At the PBEsol+D3(BJ) level, tetragonal ordered Al₀.₅Ga₀.₅P (P4̄m2) shows a volume of 19.8 Å3/atom.

According to DFT-LDA, GaAlSb2 (R3m) has a volume of 28.1 Å3/atom.

According to DFT-LDA, orthorhombic O₄SiTi (Cmmm) has a volume of 8.9 Å3/atom.

At the DFT (PBEsol) level, orthorhombic ordered Sn₀.₅Ge₀.₅O₂ (Pmmm) shows a volume of 10.9 Å3/atom.

According to PET-OMat-S (machine-learned potential), hexagonal Mn₃Sn (P6₃/mmc) has a volume of 13.1 Å3/atom.

At the DFT (PBEsol) level, orthorhombic HfS₄W (Imma) shows a volume of 19.2 Å3/atom.

According to MACE-MPA-0 (machine-learned potential), GeSc2SeTe3 (Imm2) has a volume of 28.6 Å3/atom.

At the Stillinger-Weber (force field) level, Hg2Zn3S4Se (R3m) shows a volume of 22.5 Å3/atom.

According to PET-OMAD-S (machine-learned potential), Au5CuSn6 (R-3) has a volume of 21.8 Å3/atom.

At the DFT (PBEsol) level, monoclinic ordered Ga₀.₅Al₀.₂₅In₀.₂₅As₀.₂₅Sb₀.₇₅ (Cm) shows a volume of 28.5 Å3/atom.

At the DFT (PBE) level, Ca2TiNbO6 (P4/mmm) shows a volume of 12.4 Å3/atom.

At the r²SCAN+D3(BJ) level, monoclinic HfPtS₄ (P2/m) shows a volume of 20.5 Å3/atom.

According to GFN1-xTB (tight binding), trigonal AlGa₅N₆ (P31m) has a volume of 12.8 Å3/atom.

At the DFT (PBEsol) level, trigonal ordered Hg₀.₅Zn₀.₅S₀.₅Se₀.₅ (P3m1) shows a volume of 23.8 Å3/atom.

According to DFT (PBEsol), Zn2STe (R3m) has a volume of 23.5 Å3/atom.

According to DFT (PBE), ZnSn2O5 (Cmcm) has a volume of 13.6 Å3/atom.